{"formula": "tetragonal lanthanum disilicide", "sg": "I41/amd", "case": "0.2 at.% excess Si", "xc": "PBEsol + transition-state theory with r2SCAN vibrations", "remark": "the same calculation in r2SCAN missed its lab check on diffusion in compounds; leaves out a mechanism that could be faster; a lower path may exist", "Arrhenius activation energy at 300 °C of the net-transport (not tracer) diffusivity of La (along c) [eV]": 3.50, "log10 of the net-transport (not tracer) diffusivity of La in cm²/s at 100 °C (along c)": -49.1, "log10 of the net-transport (not tracer) diffusivity of La in cm²/s at 300 °C (along c)": -32.6, "log10 of the net-transport (not tracer) diffusivity of La in cm²/s at 400 °C (along c)": -28.0}